Computed values

r2SCAN+rVV10 run on 1T-NbS2 in P-3m1, No. 164, O-on-S substitution (O_S), 1 in 18 finished: mean density of states in a window of roughly ±0.4 eV centred on E_F = 0.459 states/eV per atom
vdW-DF-C09 run on AuLaAs in P3m1, No. 156, neutral La monovacancy (V_La), 27-atom cell, from the pure elements (remark: doubtful: it includes the strain energy of another functional's geometry) finished: formation energy = 3.84 eV
HSE06 run on Zn3BPO7 in Cm, Fe substituting for Zn (site 1 of 3), 1 in 12 finished: cell length a = 9.769 Å, cell parameter along the b axis = 12.86 Å, c-axis lattice parameter = 4.930 Å, ⟨d_NN⟩ (dopant site, 5-fold coordination) = 2.097 Å, volume change per atom = 0.300 %
HSE06 run on Fe9AlSi6 in C2/m, No. 12, far pair (remark: doubtful: it includes the strain energy of another functional's geometry) finished: pair interaction energy (negative = attractive) = -0.052 eV
HSE06 run on AlZnLa in C2/m, No. 12, neutral Al monovacancy (V_Al), 24-atom cell, from the pure elements (remark: doubtful: it includes the strain energy of another functional's geometry) finished: formation energy = 2.03 eV
r2SCAN run on Cs2BrClF2 in I4mm, neutral Cl vacancy, 30-atom cell, from the pure elements finished: formation energy = 1.31 eV
r2SCAN run on Mg2GeO4 in Imma, Bi substituting for Ge, 12.5% Bi finished: total spin moment per cell = 1 μB, maximum spin magnetic moment on a single atom = 0.178 μB
r2SCAN+SOC run on In2RuY6 in P-62m, No. 189, neutral In antisite on the Ru site (In_Ru), 54-atom cell, from the pure elements (remark: doubtful: it includes the strain energy of another functional's geometry) finished: formation energy = 0.03 eV
HSE06 run on BaCuBiTe3 in P21/m, (010) surface, 13.2 Å film finished: ⟨d_NN⟩ = 2.886 Å, film thickness measured between the outermost atomic centers = 11.77 Å, smallest interatomic separation = 2.569 Å
LDA run on CdAs2 in P41212, (001) surface, 15.5 Å film finished: valence band maximum below the vacuum level = 4.82 eV
optB86b-vdW run on Zn6Ag6Sr in C2/m, No. 12, neutral native Ag interstitial (Ag_i), 26-atom cell, from the pure elements (remark: doubtful: it includes the strain energy of another functional's geometry) finished: formation energy = 1.77 eV
HSE06 run on AuK2Br4 in P4/mmm, No. 123 finished: mean density of states in a window of roughly ±0.4 eV centred on E_F = 0.300 states/eV per atom
r2SCAN run on GaCo4Y2Ge3 in P-4m2, No. 115, Si-on-Ga substitution (Si_Ga), 1 in 4 finished: cell length a = 3.983 Å, c-axis lattice parameter = 9.711 Å, ⟨d_NN⟩ (dopant site, 4-fold coordination) = 2.288 Å, volume change per atom = -0.473 %
PET-MAD-S 1.6 (machine-learned potential) run on Ga6In2CdZn3Sr3 in C2, No. 5 finished: Voigt–Reuss–Hill shear modulus = 33.56 GPa, modulus of elasticity (Hill average) = 82.80 GPa, frequency of the highest optical mode at Γ in the computed cell = 219.0 cm-1, mixing enthalpy with respect to Imm2 SrZnInGa2 and Imm2 SrZnCdGa2 = -1.913 meV atom⁻¹, Hill-averaged Poisson ratio = 0.234, polycrystalline longitudinal sound velocity = 3.962 km/s
HSE06 run on Sn4Ag3MgBa2 in C222, No. 21, As-on-Sn substitution (As_Sn) (site 1 of 3), 1 in 12 finished: mean density of states in a window of roughly ±0.4 eV centred on E_F = 0.357 states/eV per atom
SevenNet-l3i5 (machine-learned potential) run on ZnPtTi4 (110) in P4/mmm, No. 123, 8.8 Å film finished: surface energy per unit area = 1.28 J/m^2
r2SCAN-L run on Sc3Pd2Ge4 in C2/m, Al substituting for Ge (9-fold site), 1 in 12 finished: mean density of states in a window of roughly ±0.4 eV centred on E_F = 0.449 states/eV per atom
LDA run on Zn2Cs2STe2 (110) in C2/m, No. 12, 8.2 Å film finished: EA = 1.94 eV
PBEsol run on Al2Ga3N2P3 in I-4m2, No. 119, neutral N antisite on the P site (N_P) (next to 4 Ga), 50-atom cell, from the pure elements finished: formation energy = -0.20 eV
r2SCAN run on double perovskite Sr2AlTaO6 in Fm-3m, Y substituting for Sr, 12.5% Y finished: cell length a = 7.769 Å, ⟨d_NN⟩ (dopant site, 12-fold coordination) = 2.681 Å, volume change per atom = -0.699 %
HSE06 run on chalcopyrite ZnSiAs2, In-on-Zn substitution (In_Zn), 1 in 8 (remark: doubtful: it includes the strain energy of another functional's geometry) finished: substitution energy = 1.55 eV
SG4 run on SnHgAgLiS3Te in P1, No. 1 finished: CBM effective mass = 0.11 mₑ
PBEsol+DMFT run on CoSmGe, slab cut parallel to the (100) plane, about 11 Å thick finished: largest paramagnetic-state d-shell local moment at long times = 0.203 μB, largest instantaneous d-shell moment m_inst = 1.454 μB, mass enhancement factor = 1.247
PBEsol run on V2WB6 in P6/mmm finished: Voigt–Reuss–Hill shear modulus = 213.3 GPa, modulus of elasticity (Hill average) = 522.0 GPa, second-order elastic constant C11 = 655.0 GPa, second-order elastic constant C12 = 148.5 GPa, second-order elastic constant C13 = 190.4 GPa, second-order elastic constant C33 = 481.6 GPa